First-principles data

| compound | space group | system | functional | remark | result |
|---|---|---|---|---|---|
| beta-magnesium pyrophosphate | C2/m, monoclinic | carbon on the oxygen site (C_O), crystallographic site 2c, frac. coords. [0, 0, 0.5] | DD-RSH-CAM | - | (+1/+2) CTL above the VBM 2.82 eV; (+1/+2) CTL below the CBM 7.29 eV; (-2/-1) CTL above the VBM 6.22 eV; (-2/-1) CTL below the CBM 3.89 eV |
| 1T-tin diselenide | - | arsenic on the selenium site (As_Se) | r2SCAN+rVV10 with HSE06 band edges | - | zero-phonon line energy E_ZPL for capture of a hole by the defect with charge -1 0.66 eV; reorganization energy for hole capture by the q = -1 defect 0.22 eV; mean phonon energy Eph for capture of a hole by the -1 charge state 17 meV; lower bound on the Huang–Rhys factor S for hole capture in charge state -1 13.0; classical hole capture barrier from the configuration coordinate diagram (initial charge -1) 0.22 eV; emission maximum assuming radiative hole capture by a center of charge -1 0.44 eV |
| hexagonal lithium phosphide | P63/mmc, hexagonal | sulfur on the phosphorus site (S_P) | HSE | - | (0/+1) CTL above the VBM 1.27 eV; donor ionization energy (0/+1) 0.04 eV |
| AlCu | Pnma, orthorhombic | (001)-oriented surface, outermost layer AlCu, subsurface AlCu | r²SCAN | - | surface energy per unit area 1.29 J m-2 |
| magnesium orthovanadate (Mg3V2O8) | R-3m, rhombohedral | nitrogen on the oxygen site (N_O), site multiplicity 18, Wyckoff letter h, frac. coords 0.15 0.85 0.58 | r2SCAN with HSE06 band edges | - | ZPL energy for electron capture by the 0 charge state 2.31 eV; reorganization energy for electron capture by the q = 0 defect 0.84 eV; average phonon energy ⟨ħω⟩ for electron trapping at a defect of charge 0 83 meV; Huang–Rhys factor (lower bound) for electron capture in the 0 charge state 10.1; classical energy barrier to non-radiative electron capture by the defect in charge state 0 0.64 eV; vertical emission energy for radiative electron capture by the 0 state 1.47 eV |
| lutetium pyrosilicate (Lu2Si2O7) | C2/m, monoclinic | phosphorus on the silicon site (P_Si), growth conditions giving the lowest defect formation energy | r2SCAN with HSE06 band edges | - | formation energy at the VBM for charge state +1 -3.15 eV; formation energy at the VBM for charge state -1 7.42 eV |
| orthorhombic-I zirconia | - | lithium in an interstitial position (Li_i) | r2SCAN with HSE06 band edges | further charges may be stable | zero-phonon line energy E_ZPL for capture of a hole by the defect with charge 0 4.91 eV; reorganization energy for hole capture by the q = 0 defect 0.71 eV; mean phonon energy Eph for capture of a hole by the 0 charge state 70 meV; lower bound on the Huang–Rhys factor S for hole capture in charge state 0 10.2; classical hole capture barrier from the configuration coordinate diagram (initial charge 0) 6.16 eV; emission maximum assuming radiative hole capture by a center of charge 0 4.20 eV |
| ScBa2O3F | I4mm, tetragonal | chromium on the scandium site (Cr_Sc) | r2SCAN with HSE06 band edges | - | (+2/+3) CTL above the VBM 0.84 eV; (+2/+3) CTL below the CBM 4.20 eV; (+1/+2) CTL above the VBM 1.49 eV; (+1/+2) CTL below the CBM 3.54 eV; (0/+1) CTL above the VBM 2.10 eV; donor ionization energy (0/+1) 2.94 eV |
| β-Ga2O3 | C2/m | Fe on Ga's site | HSE | another spin is within 0.1 eV | M_tot (q = +1) 4 Bohr magnetons |
| GaInN2 | Pmc21, orthorhombic | native nitrogen interstitial (N_i) | r2SCAN with HSE06 band edges | - | ZPL energy for electron capture by the +2 charge state 1.09 eV; reorganization energy for electron capture by the q = +2 defect 0.86 eV |
| Rb2PtS2 | Immm | (010) surface, ending in S over Rb2Pt | r2SCAN+rVV10 | - | surface energy per unit area 0.67 J m-2 |
| potassium hexafluoroiridate(IV) (K2IrF6) | P-3m1, trigonal | (0001)-oriented surface, outermost layer K, subsurface 3 F, from the bulk band edges | HSE | - | ionization energy 6.68 eV |
| palladium selenite (PdSeO3) | C2/m, monoclinic | copper in an interstitial position (Cu_i) | r2SCAN+rVV10 with HSE06 band edges | further charges may be stable | unpaired electron count at charge +1 0.00; unpaired electron count at charge 0 1 |
| Pt2BaSb2 | C2/m, monoclinic | (110)-oriented surface, outermost layer Sb, subsurface BaPtSb | r²SCAN | - | surface energy per unit area 0.60 J m-2 |
| α-Bi2O3 | P21/c | F on O's site, site 4e at 0.28 0.2 0.21, in the growth that favours it most | r2SCAN with HSE06 band edges | - | formation energy at the VBM for charge state +1 -1.69 eV; formation energy at the VBM for charge state 0 1.39 eV; formation energy at the VBM for charge state -1 3.90 eV |
| ZnSe | - | Mn migration by the interstitial mechanism, zinc-blende, charge +1, unpaired electrons: 4 | RPA+ on HSE06's orbitals | this method missed its lab check | barrier to long-range migration in 3D 0.40 eV |
| Al3YN4 | Cm, monoclinic | - | r²SCAN | - | average volume per atom 12.2 Å³ per atom |
| titanium diphosphide (TiP2) | Pnma, orthorhombic | (001)-oriented surface, outermost layer half a layer of P, subsurface P and Ti | r²SCAN | - | work function Φ 4.60 eV |
| aluminum nitride (AlN) | - | oxygen in an interstitial position (O_i) | r2SCAN with HSE06 band edges | - | zero-phonon line energy E_ZPL for capture of a hole by the defect with charge -2 2.92 eV; reorganization energy for hole capture by the q = -2 defect 1.26 eV; emission maximum assuming radiative hole capture by a center of charge -2 1.66 eV; 300 K emission peak width (FWHM) for capture of a VBM hole by the -2 charge state 0.69 eV |
| PuRb2O2Cl4 | C2/m, monoclinic | (100)-oriented surface, outermost layer Rb, subsurface O | r2SCAN+rVV10 | - | surface energy per unit area 0.20 J m-2 |
| rubidium dihydrogen phosphite (RbH2PO3) | P21/c, monoclinic | oxygen monovacancy (V_O), 4e (0.33, 0.13, 0.76), μi from equilibrium with the host's decomposition phases | r2SCAN with HSE06 band edges | further charges may be stable | formation energy at the VBM for charge state +2 -5.56 eV; formation energy at the VBM for charge state 0 0.32 eV |
| SrIn1.5Y0.5O4 | Pnma | random alloy | r²SCAN | - | ΔE_mix 12.0 meV atom⁻¹; symmetric Margules parameter W 0.224 eV per shared site; density 6.41 g/cm^3; deviation from Vegard's law, (V − V_Vegard)/V_Vegard 0.1 % |
| PtMgLaGe2 | I-4m2, tetragonal | (101)-oriented surface, outermost layer Mg, subsurface Ge and, on the other side, outermost layer La, subsurface Pt | r²SCAN | - | γ_avg 1.18 J m-2; mean direction-averaged surface stress (tensile positive) 1.0 N/m |
| K2Te | Fm-3m | F on Te's site | r2SCAN+rVV10 with HSE06 band edges | - | 300 K emission peak width (FWHM) for capture of a VBM hole by the 0 charge state 0.39 eV |